DFT results

When rhombohedral ZrMgO3 in R3c is calculated with r2SCAN, the largest coupling of a longitudinal thickness vibration is 0.8 %, the largest longitudinal piezoelectric strain coefficient is 4.1 pC/N, the largest longitudinal piezoelectric stress coefficient is 0.55 C/m², the largest transverse coefficient e31,f of a clamped film is 1.01 C/m², the largest longitudinal piezoelectric voltage coefficient is 24.4 mV m/N and the largest harvesting figure e31,f²/ε is 6.2 GPa.